Simulation summary

Within HSE06 on r2SCAN geometries, an O atom (bonded to 2 In and 1 Ga; 3.34 Å from the defect) at an O vacancy (charge +2; the missing O was bonded to 3 Ga; nearest metals Ga at 1.9 Å, Ga at 2.2 Å, Ga at 2.6 Å, In at 2.8 Å and Ga at 3.1 Å) in amorphous In-Ga-O with In:Ga = 1:2 (remark: such values missed their lab check; a learned potential made the glass; includes a lasting rearrangement of the glass) is found to have a ¹⁷O C_Q of 4.67 MHz.
Within LAK on r2SCAN geometries, an O atom (bonded to 4 In at 2.10 to 2.27 Å) in glassy In2O3 (melt-quench model no. 5, without defects) (remark: such values missed their lab check; a learned potential made the glass) is found to have a ¹⁷O C_Q of 2.60 MHz.
Within r2SCAN with semicore states, an O atom (bonded to 3 Zn at 1.86 to 1.89 Å) in amorphous multicomponent oxide with In, Ga and Zn cations in a mole ratio of 1:3:6 (melt-quench model no. 7, without defects) (remark: such values missed their lab check; a learned potential made the glass) is found to have a ¹⁷O C_Q of 4.37 MHz.
An O atom (of a hydroxyl; neighbours Ga at 1.91 Å (which has 5 O), Ga at 1.95 Å (5 O); H at 0.980 Å; 0.98 Å from the defect) at interstitial H (charge -1; as a hydroxyl; nearest metals Ga at 2.4 Å, Ga at 2.6 Å, Zn at 2.7 Å, Ga at 2.8 Å and In at 3.0 Å) in amorphous multicomponent oxide with In, Ga and Zn cations in a mole ratio of 1:4:1 was studied in r2SCAN (remark: such values missed their lab check; a learned potential made the glass; it may ionize in a larger cell; metals trap two of the electrons, and in HSE06 such forms are almost never as stable as charge +1), where its ¹⁷O C_Q equals 7.40 MHz and its asymmetry parameter of the nuclear quadrupole interaction equals 0.58.